Simulation summary

Y5Pd4In(1 1 0) surface (space group P4/mmm, No. 123), 9.9 Å film
functional: HSE06
remark: doubtful: it includes the strain energy of another functional's geometry
specific surface energy: 1.06 J m-2

strontium pyroniobate (Sr2Nb2O7) (space group C2/m, No. 12), (1 1 0) surface plane, 16.9 Å film
functional: HSE06
specific surface energy: 0.52 J m-2